Calculated properties

Q: What does HSE06 on r2SCAN geometries give for an O atom (bonded to 2 Ga and 1 Zn; to 2 Ga and 2 Zn without the defect; 3.46 Å from the defect) at an O vacancy with one H 3.9 Å away (charge -1; as H on metal; the missing O was bonded to 1 Ga and 3 Zn; the metals nearest to the vacant site are Zn at 1.5 Å, Zn at 1.6 Å, Zn at 1.8 Å, Zn at 2.0 Å and Zn at 3.3 Å) in amorphous Ga-Zn oxide (Ga:Zn = 1:2) (remark: such values missed their lab check; a learned potential made the glass; metals trap two of the electrons, and in HSE06 such forms are almost never as stable as charge +1)?
A: The ¹⁷O quadrupolar coupling constant C_Q is 4.87 MHz.